Simulation summary

Na2NiFeO4 (P-1) by r2SCANh → electronic band gap (r2SCANh hybrid meta-GGA) 1.58 eV, E_g,dir − E_g (r2SCANh) 0.17 eV